When MoPt (space group P2₁/m) is calculated with r2SCAN meta-GGA, the Pt-site bond length averaged over the 12 nearest neighbours is 2.787 Å.
When Fe₂Pt₃Ni (space group C2/m) is calculated with DFT (PBEsol), the Pt-site bond length averaged over the 12 nearest neighbours is 2.659 Å.
When Nb₂Mo₄IrPt (space group Pm) is calculated with r2SCAN meta-GGA, the Pt-site bond length averaged over the 12 nearest neighbours is 2.825 Å.